First-principles data

Crystal & Symmetry & Theory & Result \\
\hline
NbS2 & #63 & r²SCAN+rVV10 shifted to the HSE06 gap & refractive index at long wavelengths 4.67; electronic permittivity 21.8; refractive index at 589 nm 2.80; birefringence at long wavelengths 1.709; birefringence at 589 nm 1.184; onset of direct absorption at 1 per μm 0.65 eV \\
Sr2Pd3Bi3 & #71 & r²SCAN+rVV10 & formation energy -0.66 eV per atom \\
Hf6CrBi2 & #189 & DFT (r2SCAN) & electrons per atom (filled shells, Hf 5d) 3.1; band centre from the Fermi level (filled shells, Hf 5d) -1.87 eV; electrons per atom (filled shells, Cr 3d) 5.1; band centre from the Fermi level (filled shells, Cr 3d) -2.01 eV; electrons per atom (filled shells, Bi 6s) 1.5; band centre from the Fermi level (filled shells, Bi 6s) -12.10 eV \\
BaAgSi & #71 & DFT (r2SCAN) & states at the Fermi level per eV per atom of its element (Ba 5d) 0.62; states at the Fermi level per eV per atom of its element (Ag 4d) 0.052; states at the Fermi level per eV per atom of its element (Si 3p) 0.72 \\